Computed values

formula & symmetry & case & lab value & theory & remark & result \\
\hline
cubic PbTiO3 & No. 221 & - & PbTiO3 (P4mm): bulk modulus 81.56 GPa & GGA-PBE & - & bulk modulus 173 GPa \\
Sc4InAl3N8 & C2/m & - & - & r²SCAN & - & calculated minimum vertical band gap 1.874 eV \\
MoPAs & Cm & - & - & rSCAN & doubtful: it includes the strain energy of another functional's geometry & enthalpy of formation -0.4 eV atom⁻¹ \\
4H-SiC & - & +1.2% shear deformation between [11-20] and [1-100] & - & GGA-PBE & - & energy relative to the unstrained structure 0.915 meV atom⁻¹; τ 2.346 GPa \\
tetragonal KBiZr2Se6 & No. 123 & - & - & GGA-PBEsol & doubtful & near-Fermi-level density of states (DOS, window half-width ≈ 0.2 eV) 0.181 states/eV per atom \\
orthorhombic Ag2NiGeO4 & No. 25 & - & - & PET-OMat-S (machine-learned potential) & doubtful: it relaxed to a cell whose proportions differ from the given one's by over 8% & atomic volume 12 Å3/atom \\
hexagonal Zr2CrN3 & No. 187 & pressure: 4 GPa & - & LDA & - & lattice parameter a 2.927 Å; unit cell dimension c 8.341 Å; density 7.416 g cm⁻³; average nearest-neighbor distance 2.148 Å; average distance from the Zr site to its 6 nearest neighbors 2.257 Å \\
monoclinic RhCo3 & No. 11 & ε_biax = -3% in the (100) plane & - & LDA & - & near-Fermi-level density of states (DOS, window half-width ≈ 0.2 eV) 1.321 states/eV per atom; near-E_F spin polarization 5.64 %; largest on-site spin moment 1.406 Bohr magnetons; energy relative to the unstrained structure 27.88 meV atom⁻¹; mean in-plane normal stress in the tension-positive convention -14.07 GPa \\